First-principles data

When a 2D sheet of Sn6MgZnO8 is calculated with HSE06@PBE (remark: doubtful), the E_vac − E_VBM is 5.54 eV. When the (100) surface of orthorhombic ZnGeN2 in Pna21 (10.9 Å film) is calculated with HSE06@PBE, the E_vac − E_VBM is 6.49 eV. When the (110) surface of vacancy-ordered double perovskite Cs2PtBr6 in Fm-3m (11.3 Å film) is calculated with PBEsol, the E_vac − E_VBM is 6.30 eV. We ran PBE on the (110) surface of SnGe in F-43m (H-capped slab of thickness 10.8 Å) and found that its E_vac − E_VBM is 4.54 eV. In the lab, CdTe (F-43m) shows an ionisation energy of 5.78 eV. When the (11-20) surface of wurtzite CdTe (11.5 Å thick film) is calculated with PBE0@PBE, the E_vac − E_VBM is 6.18 eV. When a 2D sheet of MgIn2Se4 in R-3m (layer number N = 1) is calculated with PBE+D3(BJ), the E_vac − E_VBM is 5.30 eV. When a (110)-oriented slab of CdZnTe2 (roughly 9 Å in thickness, outermost Te sites occupied by Se) is calculated with PBEsol, the E_vac − E_VBM is 5.47 eV. We ran PBEsol on the (0001) surface of α-quartz GeO2 in P3121 (5.7 Å film) and found that its E_vac − E_VBM is 8.15 eV.